Crystal & System & Functional & B–O bond length at the defect [Å] & ⟨d(O–Si)⟩ over 2 Si neighbors of the defect O [Å] & net integrated spin magnetization [μB] \\
\hline
sinoite (Si$_{2}$N$_{2}$O) & silicon-site boron complexed with antisite oxygen on the nitrogen sublattice, charge 0, C1 symmetry & DFT-r2SCAN & 1.384 & 1.644 & 0 \\